(SOF3)(PF6) (space group Pnma, no. 62) by diffusion Monte Carlo on cohesion (with LDA's fixed nodes, against r2SCAN+rVV10) => cohesive energy correction ΔE_coh from diffusion quantum Monte Carlo -0.13 eV per atom
SiAsSe3 (space group R-3) by diffusion Monte Carlo on cohesion (with LDA's fixed nodes, against r2SCAN+rVV10) => cohesive energy correction ΔE_coh from diffusion quantum Monte Carlo -0.18 eV per atom
Rb2Ba6Sb5HO (space group I4/mcm, no. 140) by diffusion Monte Carlo on cohesion (with LDA's fixed nodes, against r2SCAN) => cohesive energy correction ΔE_coh from diffusion quantum Monte Carlo -0.13 eV per atom
8H-silicon carbide by diffusion Monte Carlo on cohesion (with LDA's fixed nodes, against r2SCAN) => cohesive energy correction ΔE_coh from diffusion quantum Monte Carlo 0.06 eV per atom